* (10-12) Zr5Al3N surface [P6_3/mcm]: r²SCAN work function φ 4.01 eV
* BaMn2O4 [P2_1/c]: r²SCAN+rVV10 net magnetization 0.00 Bohr magnetons per atom
* Bi3Se4 [R-3m]: r²SCAN+rVV10 net magnetization 0.00 Bohr magnetons per atom
* Sr23PdNb4O32 [Cm]: r²SCAN bulk elastic modulus 88 GPa